Computed values

| Compound | Space group | Case | Theory | Remark | Result |
|---|---|---|---|---|---|
| an extra W atom in amorphous LaAlO3 | - | charge 0, mean over cells' lowest sites | DD-PBE0 on r²SCAN geometries | not checked against measurements; a learned potential made the glass | solution energy with a gas-phase W atom as reference -2.37 eV |
| 2×1-reconstructed (100) face of silicon with one hydrogen atom chemisorbed on every dimer atom | - | gain peak (mostly the C-C stretch of CH3 bonded to C) in the infrared difference spectrum (after less before, reacting groups only, field normal to the surface, 20 cm-1 line width) of the step Si-H* + Mo(NtBu)2(NMe2)2 → Si-Mo(NtBu)2(NMe2)* + HNMe2, 1.2 nm² cell | r²SCAN+rVV10 | the product may have lower forms | harmonic frequency 1225 cm-1 |
| clean β-Si3N4(10-10) slab | - | surface N atom (bonded to 2 Si, and to Hf of the adsorbate; level with the adsorbate-free surface's top heavy atom) beside reacted Hf(NMe2)4 (split into C6H17HfN3 (on N and Si), H (on N) and C2H6N (on Si)), coverage 0.76 per nm² | HSE06 ΔSCF on r²SCAN+rVV10 geometries | its lab check passed, but had no case like this; other products may be lower | EB(N 1s) (adsorbate-free surface E_vac = 0, calibrated to one experimental line) 402.72 eV; N 1s relative binding energy (substrate line set to zero) -0.87 eV |
| In2O3 (Ia-3) with Ce on 3.12% of the In sites (9.5×10²⁰ cm⁻³) | - | periodic array of neutral dopants, site beside 6 O, at the undoped r2SCAN lattice, site symmetry 2, no spin-orbit coupling | DFT-r2SCAN | the same calculation in HSE06 missed its lab check; another form is close in energy, and other methods may prefer it; dopant states pin the Fermi level, so the carrier count is an estimate | rigid-band blue shift of the absorption edge of the undoped host at the same electron density 0.806 eV; optical mass for the same number of electrons added to the frozen bands of the undoped host 0.322 m0; unscreened ħω_p (undoped host, rigid bands, same electron concentration) 1.36 eV |
| sphalerite (zinc sulfide) | - | S on the Zn site, charge +1, Cs but nearly C2v symmetry, local vibrational mode: the highest of 3 | DFT-r2SCAN | - | fraction of the mode's kinetic energy localized on the defect's S atom 0.45; kinetic energy distribution (KED) fraction of the mode for S at 2.13 Å from the defect S (higher-share atom of 2) 0.24; mode KE fraction on an S neighbour at 2.13 Å from the defect S (lower value of 2 such neighbours) 0.23; displacement angle θ relative to ⟨100⟩ (defect S) 1 deg |
| YCoGe2 | Cmcm | (100) top surface, current in that plane and perpendicular to [001], single crystal with fully diffuse surfaces | r²SCAN + a Boltzmann size-effect model | not checked against measurements; its bulk resistivity comes from a calculation that missed its lab check | line resistivity at 295 K (5 nm CD, aspect ratio 1) 164 μΩ·cm; line resistivity at 295 K (10 nm CD, aspect ratio 1) 108 μΩ·cm; line resistivity at 295 K (20 nm CD, aspect ratio 1) 80.7 μΩ·cm |
| monoclinic HfO2 | P21/c | S on O's site next to Sr on Hf's site, charge -2, on the O site with 3 Hf at 2.04 to 2.14 Å | DFT-r2SCAN | - | O Bader charge (mean of 2 atoms, 2.3 Å from defect centre) -1.34 e; Q_O (Bader, single atom at r = 2.4 Å from the defect centre) -1.29 e; Q_Hf (Bader, single atom at r = 2.7 Å from the defect centre) 2.53 e; Q_Hf (Bader, single atom at r = 2.8 Å from the defect centre) 2.52 e; Q_O (Bader, single atom at r = 2.8 Å from the defect centre) -1.29 e; Q_O (Bader, single atom at r = 3.0 Å from the defect centre) -1.29 e |
| amorphous In-Ga-O with In:Ga = 1:1 | - | O atom (neighbours Ga at 1.85 Å (which has 4 O), In at 2.15 Å (5 O), In at 2.22 Å (6 O), In at 2.23 Å (5 O); 1.47 Å from the defect) at an O vacancy (charge +2; the missing O was bonded to 3 In and 1 Ga; nearest metals In at 2.0 Å, In at 2.1 Å, Ga at 2.3 Å, In at 2.5 Å and Ga at 3.3 Å) | DFT-r2SCAN | not checked against measurements; a learned potential made the glass; without the cell's charged background, about 0.2 eV higher per unit of positive charge; with the core hole its sign may differ | O 1s binding energy shift without final-state effects, relative to the O average in the defect-free film 0.63 eV; initial-state ΔBE(O 1s) vs. the same atom without the defect 0.75 eV |
| α-cristobalite SiO2(101) surface with 4.9 single silanols/nm² | - | etch step (*CH2)SiF(CH3)2 + HCl(g) → *CH3 + SiClF(CH3)2(g) (HCl breaking the last Si-C back bond), 1.63 nm² cell | HSE06-D3(BJ)//r²SCAN+rVV10 | - | computed initial thin-slab band gap including surface states 7.31 eV; slab valence band maximum (VBM) including surface states, relative to vacuum, before reaction -8.31 eV; vacuum-aligned LUMO level of the starting slab -1.00 eV; computed band gap of the thin slab at the transition state, including surface states 6.56 eV; computed electronic band gap of the thin slab model at the end of the step, including surface states, with any evolved gas removed 7.56 eV; slab HOMO energy vs. vacuum after reaction, with any gas-phase product removed -8.83 eV |
| a shorted capacitor of wurtzite ZnO (0001) between Mo-ended MoN(0001) electrodes | - | 8 cation planes thick, NiAs-type MoN strained to fit the film, single domain, at the interface that the polarization points toward | r²SCAN+rVV10 | not checked against measurements; an interface reacted; the film reconstructed here | 2D density of O(film)···Mo(electrode) close contacts 11.1 per nm²; smallest interatomic separation between film-side O and electrode-side Mo 2.15 Å; ⟨d⟩ of O(film)–Mo(electrode) contacts 2.15 Å; 2D density of Zn(film)···Mo(electrode) close contacts 33.3 per nm²; smallest interatomic separation between film-side Zn and electrode-side Mo 2.75 Å; ⟨d⟩ of Zn(film)–Mo(electrode) contacts 2.78 Å |
| α-Al2O3 | R-3c | Os on Al's site, charge +2, spin 3/2, about C3 symmetry, nucleus: Al with 6 O at 1.82 to 2.03 Å, 3.6 Å from the atom with the most spin, mean of 3 alike | DFT-HSE06 | the isotropic part lacks core polarization | ²⁷Al isotropic hyperfine coupling constant 2.16 MHz; ²⁷Al dipolar hyperfine coupling b (A∥ = a_iso + 2b) 0.69 MHz |
| wurtzite aluminum nitride | - | Fe substituting for Al, charge -1, spin 2, about Cs symmetry | DFT-HSE06 | - | total spin-up minus spin-down population of the Al atoms 0.08 electrons; total spin-up minus spin-down population of the Fe atoms 3.62 electrons; total spin-up minus spin-down population of the N atoms 0.30 electrons |
| LiF(100) | - | ligand transfer F* + SOCl2 → Cl* + SOFCl, which hands Cl to a top Li atom (originally bonded to 5 F), 1.18 nm² cell | r²SCAN+rVV10 | - | r(Cl–Li) for the newly formed bond, product 2.37 Å |
| amorphous In-Zn oxide (In:Zn = 1:2) | - | Zn atom (bonded to 4 O at 1.90 to 2.16 Å), defect-free, quenched sample 6 | LAK on r²SCAN geometries | such values missed their lab check; a learned potential made the glass | electric quadrupole interaction constant C_Q(⁶⁷Zn) -30.3 MHz |
| neutral aqueous hydrolysis of SiF3–NHBH2 (a cluster mimicking SiBN) at the Si–N bond | - | 3 further explicit waters, in pure water, associative path | r²SCAN-D4/SMD//B3LYP-D4 | this method missed its lab check; ωB97M-V's Si-N barriers are far below those from measured etch rates | effective activation Gibbs energy at 25 °C (maximum rise above the lowest preceding minimum, reactants included) 41.3 kJ/mol; decadic logarithm of the Eyring–Polanyi rate per bond in s⁻¹ at 25 °C in neat water 5.6 |
| one H substituting for O in amorphous In-Si-Zn oxide (In:Si:Zn = 3:1:2) | - | mean over sites | HSE06 (relaxed in HSE06) | a learned potential made the glass; not checked against measurements | ΔE‡ of the lowest-barrier hop from H on metal to hydroxyl, defect charge +1 1.10 eV |
| amorphous Ga-Zn-O with Ga:Zn = 1:5 | - | Zn atom (bonded to 4 O at 1.97 to 2.15 Å), defect-free, quenched sample 5 | LAK on r²SCAN geometries | such values missed their lab check; a learned potential made the glass | electric quadrupole interaction constant C_Q(⁶⁷Zn) 29.2 MHz |
| EtCpH adsorbed on Al/Ru-terminated RuAl(110) | - | EtCpH: 1-ethylcyclopentadiene | detailed balance with unit sticking on optB88-vdW//rev-vdW-DF2 | the same calculation in rev-vdW-DF2 missed its lab check on binding energies | log10 of the desorption rate constant in s⁻¹ at 200 °C -2.7; log10 of the desorption rate constant in s⁻¹ at 300 °C 1.0; log10 of the desorption rate constant in s⁻¹ at 400 °C 3.6 |
| Hf0.5Zr0.5O2 (polar orthorhombic Pca2₁) doped with Lu on 6.25% of the cation sublattice and charge-balanced by vacancies on 1.56% of O sites | - | (001) film at +2% biaxial strain, one quasi-random Hf15Zr15Lu2O63 cell, uniform polarization reversal with the polar and spacer layers swapping roles | DFT-PBEsol | the same calculation in r2SCAN+rVV10 missed its lab check; real films switch at far lower fields | intrinsic coercive field for forward switching, from the steepest slope of the energy path 30.8 MV/cm; ideal coercive field from the steepest point of the switching energy profile, backward 25.8 MV/cm |
| the aqueous oxidation of the Si-Si bond of Si(AsH2)(SiH3)(OH)-SiH3 (a cluster model of silicon with arsenic) by H2O2 | - | 3 further explicit waters, etchant at 1 mol/L, multistep oxidation | ωB97M-V/SMD//B3LYP-D4 | this method missed its lab check; in ωB97M-V/SMD it lies below a neighboring minimum, so is no barrier from that side | free energy of the hydrogen-transfer transition state TS2 with respect to the isolated reactants at 25 °C 79.8 kJ/mol |
| non-crystalline SiCN hydrogenated to 21 at.% H (cell formula Si46N32C26H28) | - | reaction Si-H + HBr → Si-Br + H2 of one molecule with one Si-H bond, at one 1.5 Å bond picked as typical, with the attacked Si bonded to H at 1.50, C at 1.82, C at 1.84 and C at 1.88 Å, and the leaving H to 1 Si | PBE0-D3(BJ) on r²SCAN+rVV10 geometries | not checked against measurements; the glass is a bond-switching model; other bonds change too; this glass's gap and easiest reactions may be those of defects | insertion energy of the intact molecule from the gas phase to a site beside the bond in the empty glass 0.84 eV |
| wurtzite gallium nitride | - | Cd substituting for Ga adjacent to an interstitial F atom, charge -1, C1 but nearly Cs symmetry, local vibrational mode: the 8th highest of 8, in a phonon gap | DFT-r2SCAN | - | fraction of the mode's kinetic energy localized on the defect's F atom 0.65; squared amplitude of the normalised mass-weighted eigenvector on one N atom at a distance of 2.27 Å from the defect F 0.07; squared amplitude of the normalised mass-weighted eigenvector on one N atom at a distance of 2.42 Å from the defect F 0.04; fraction of the mode's kinetic energy on a Ga atom 2.05 Å from the defect's F atom 0.03; squared amplitude of the normalised mass-weighted eigenvector on one N atom at a distance of 2.33 Å from the defect F 0.02; polar angle θ of the displacement relative to c (defect F) 74 deg |
| diffusion of the pair of substitutional Sn and a vacancy on Al sites along the (211) twin boundary in θ-CuAl2 | - | - | DFT-PBEsol | not checked against measurements | point-defect segregation energy from bulk CuAl2 (negative if exothermic) -0.74 eV |
| substitutional W on Si sites at the MoSi2(110)/TiN(111) interface (tetragonal MoSi2, Ti-terminated TiN) | - | one solute atom per 0.71 nm², matched at 4:9 surface cells, rotated by 0.1°, TiN strained by 0.9% and 0.6% | DFT-PBEsol | the same calculation in r2SCAN missed its lab check; an idealized interface, with no sites tried inside the TiN; the conductor would break within itself first | Δ(2γ_int) per solute atom in the Rice-Wang model, solute on the TiN fracture surface (negative = embrittling) 2.70 eV |